Calculated properties

compound, space group, system, observed, method, remark, formation energy [eV]
bcc iron, -, "neutral N interstitial defect, 32-atom cell, μi = μi(pure element)", -, PET-OMat-S (machine-learned potential), -, 0.15
α-titanium, -, "neutral monovacancy, 36-atom cell, μi = μi(pure element)", Ti (P63/mmc): vacancy formation energy 1.27 eV, GFN1-xTB (tight binding), -, 0.51
TiTa2Nb2N5, I4/mmm, "neutral N vacancy (next to 2 Ta and 4 Ti), 50-atom cell, from the pure elements", -, PBEsol, -, 2.32
CaCN2 (calcium cyanamide), R-3m, "neutral Ca self-interstitial, 32-atom cell, μi = μi(pure element)", -, r2SCAN, -, 2.24
Pt3PdSi2, C222, "neutral Pt vacancy defect (site 3 of 3), 24-atom cell, μi = μi(pure element)", -, LDA, doubtful: it includes the strain energy of another functional's geometry, 2.35
CrVSe2Te2, P-6m2, "neutral Te-on-Cr antisite, 24-atom cell, μi = μi(pure element)", -, rev-vdW-DF2, -, 3.50
SnGe4, C2/m, "neutral Sn-on-Ge antisite (site 2 of 4), supercell of 30 atoms, under germanium-rich conditions", -, PET-OMat-S (machine-learned potential), -, -0.04
InGa4N5, R3m, "neutral In-on-Ga antisite (site 3 of 4), 30-atom cell, from the pure elements", -, MACE-MPA-0 (machine-learned potential), -, 1.27
Mg2TiGeO6, R3, "neutral Ti-on-Ge antisite, 40-atom cell, μi = μi(pure element)", -, LDA, doubtful: it includes the strain energy of another functional's geometry, -4.50
W4Se5Te3, P1, "neutral Se-on-Te antisite (site 1 of 3), 24-atom cell, μi = μi(pure element)", -, rVV10, -, -0.74
Al2GaP2As, P3m1, "neutral Ga vacancy defect, 24-atom cell, μi = μi(pure element)", -, MACE-MPA-0 (machine-learned potential), -, 2.88
WMo2Si6, C222, "neutral Si-on-W antisite, 36-atom cell, from the pure elements", -, PET-OMat-S (machine-learned potential), -, 4.18
fcc elemental silver, -, "neutral monovacancy, 27-atom cell, μi = μi(pure element)", "Ag (fcc, Fm-3m): vacancy formation energy 1.06 eV (quenching)", SCC-DFTB (tight binding), -, 1.18
InCu3O2, R-3m, "neutral Cu vacancy defect, 24-atom cell, μi = μi(pure element)", -, revPBE, -, 0.17
Ge3Si, P3m1, "neutral Ge-on-Si antisite (site 2 of 2), supercell of 32 atoms, under silicon-rich conditions", -, PBEsol, -, -0.10
Cd2SeS, P-4m2, "neutral Se vacancy defect (site 2 of 2), 24-atom cell, μi = μi(pure element)", -, LDA, doubtful: it includes the strain energy of another functional's geometry, 2.68